{"compound": "K₂IrCl₂Br₄(001)", "space_group": "C2/m, no. 12", "system": "11.7 Å thick film", "method": "SevenNet-0 (machine-learned potential)", "surface energy [J m-2]": 0.05}
{"compound": "KGeTe3", "space_group": "P-1", "system": "(001) surface, 13.0 Å film", "method": "N12", "remark": "doubtful: it includes the strain energy of another functional's geometry", "surface energy [J m-2]": 0.16}
{"compound": "Ga3AlPSb3", "space_group": "P3m1", "system": "(11-20) surface, 4.2 Å film", "method": "r²SCAN", "surface energy [J m-2]": 0.44}
{"compound": "PbZrO₃ (lead zirconium oxide)", "space_group": "P2₁/c, no. 14", "system": "(010) surface, 11.1 Å thick film", "method": "MACE-MPA-0 (machine-learned potential)", "surface energy [J m-2]": 0.69}
{"compound": "intermetallic Sc₃CoCu₂(101)", "space_group": "P4/mmm, no. 123", "system": "9.0 Å thick film", "method": "PET-OMat-S (machine-learned potential)", "surface energy [J m-2]": 1.44}
{"compound": "intermetallic Ca₂Ag(100)", "space_group": "I4/mmm, no. 139", "system": "7.3 Å thick film", "method": "HISS", "remark": "doubtful: it includes the strain energy of another functional's geometry", "surface energy [J m-2]": 0.67}
{"compound": "intermetallic Ir₂Co(100)", "space_group": "C2/m, no. 12", "system": "4.7 Å thick film", "method": "r2SCAN+rVV10", "remark": "doubtful: it includes the strain energy of another functional's geometry", "surface energy [J m-2]": 3.39}
{"compound": "Cs₂CrF₆ (cesium chromium fluoride)", "space_group": "Fm-3m, no. 225", "system": "(110) surface, 6.3 Å thick film", "method": "BLYP", "surface energy [J m-2]": 0.15}
{"compound": "Ag2Zn2Sn", "space_group": "P4/mbm", "system": "(100) surface, 11.8 Å film", "method": "GGA-PBEsol", "surface energy [J m-2]": 0.71}
{"compound": "WGe₂ (tungsten germanide)", "space_group": "Pnma, no. 62", "system": "(100) surface, 6.4 Å thick film", "method": "GGA-PBEsol", "surface energy [J m-2]": 2.01}
{"compound": "Ta8Au", "space_group": "I4/mmm", "system": "(110) surface, 20.4 Å film", "method": "MACE-MPA-0 (machine-learned potential)", "surface energy [J m-2]": 2.64}
{"compound": "ordered Mg₀.₅Zn₀.₅Te(110)", "space_group": "I-42d, no. 122", "system": "15.5 Å thick film", "method": "PBEsol+D3(BJ)", "remark": "doubtful: it includes the strain energy of another functional's geometry", "surface energy [J m-2]": 0.61}
{"compound": "intermetallic Nb₆Mo₅Al(001)", "space_group": "Immm, no. 71", "system": "6.8 Å thick film", "method": "r²SCAN", "surface energy [J m-2]": 2.86}
{"compound": "C14 Laves phase ScTc2", "space_group": "P63/mmc", "system": "(10-10) surface, 4.5 Å film", "method": "r2SCAN+SOC", "remark": "doubtful: it includes the strain energy of another functional's geometry", "surface energy [J m-2]": 2.40}
{"compound": "delafossite CuGaO2", "space_group": "R-3m", "system": "(10-10) surface, 4.3 Å film", "method": "vdW-DF2", "remark": "doubtful: it includes the strain energy of another functional's geometry", "surface energy [J m-2]": 1.56}
{"compound": "Au₅Ag₄Ge (gold silver germanide)", "space_group": "P4/mmm, no. 123", "system": "(101) surface, 11.4 Å thick film", "method": "r²SCAN", "surface energy [J m-2]": 0.93}
{"compound": "TiMnSb", "space_group": "P63/mmc", "system": "(11-20) surface, 6.7 Å film", "method": "GGA-PBEsol", "remark": "doubtful", "surface energy [J m-2]": 1.16}
{"compound": "Fe₈Al₂Si (iron aluminum silicide)", "space_group": "C2/m, no. 12", "system": "(001) surface, 5.3 Å thick film", "method": "N12", "remark": "doubtful: it includes the strain energy of another functional's geometry", "surface energy [J m-2]": 2.90}
{"compound": "KTaN₂ (potassium tantalum nitride)", "space_group": "I-42d, no. 122", "system": "(110) surface, 4.1 Å thick film", "method": "HSE", "surface energy [J m-2]": 1.73}
{"compound": "intermetallic Sc₄Ag₂ZnGa(11-20)", "space_group": "R-3m, no. 166", "system": "9.5 Å thick film", "method": "MACE-MPA-0 (machine-learned potential)", "surface energy [J m-2]": 1.15}
{"compound": "FeCr₂S₄ (iron chromium sulfide)", "space_group": "C2/m, no. 12", "system": "(001) surface, 15.3 Å thick film", "method": "HSE", "remark": "doubtful: it includes the strain energy of another functional's geometry", "surface energy [J m-2]": -2.64}
{"compound": "intermetallic Ta₂MoPd(110)", "space_group": "P4/mmm, no. 123", "system": "11.4 Å thick film", "method": "GGA-PBEsol", "surface energy [J m-2]": 2.43}
{"compound": "ThNiAl", "space_group": "P-62m", "system": "(10-10) surface, 6.0 Å film", "method": "MACE-MPA-0 (machine-learned potential)", "surface energy [J m-2]": 1.35}
{"compound": "NbWGe2Si2", "space_group": "C2/m", "system": "(100) surface, 4.1 Å film", "method": "optB88-vdW", "remark": "doubtful: it includes the strain energy of another functional's geometry", "surface energy [J m-2]": 1.50}
{"compound": "Hg2NbF6", "space_group": "P-31m", "system": "(10-10) surface, 4.3 Å film", "method": "SevenNet-0 (machine-learned potential)", "surface energy [J m-2]": 0.13}
{"compound": "LaIrRhSnP(100)", "space_group": "P4/nmm, no. 129", "system": "4.1 Å thick film", "method": "HSE", "remark": "doubtful: it includes the strain energy of another functional's geometry", "surface energy [J m-2]": 1.14}
{"compound": "intermetallic ScPtAl(001)", "space_group": "Pnma, no. 62", "system": "11.3 Å thick film", "method": "HSE12s+SOC", "remark": "doubtful: it includes the strain energy of another functional's geometry", "surface energy [J m-2]": 1.79}
{"compound": "intermetallic Pd₇Cu₅(100)", "space_group": "C2/m, no. 12", "system": "3.6 Å thick film", "method": "HSE12s", "remark": "doubtful: it includes the strain energy of another functional's geometry", "surface energy [J m-2]": 1.47}
{"compound": "intermetallic Fe₃Ir₈(100)", "space_group": "C2/m, no. 12", "system": "12.2 Å thick film", "method": "r²SCAN", "remark": "doubtful: it includes the strain energy of another functional's geometry", "surface energy [J m-2]": 3.08}
{"compound": "intermetallic Pt₂Cu₁₃(100)", "space_group": "P-1, no. 2", "system": "10.6 Å thick film", "method": "SG4", "remark": "doubtful: it includes the strain energy of another functional's geometry", "surface energy [J m-2]": 1.96}
{"compound": "Mg2GaAl2", "space_group": "P2/m", "system": "(100) surface, 13.0 Å film", "method": "vdW-DF", "remark": "doubtful: it includes the strain energy of another functional's geometry", "surface energy [J m-2]": 0.74}
{"compound": "Nb8Mn", "space_group": "I4/mmm", "system": "(100) surface, 9.7 Å film", "method": "GGA-PBEsol", "surface energy [J m-2]": 2.60}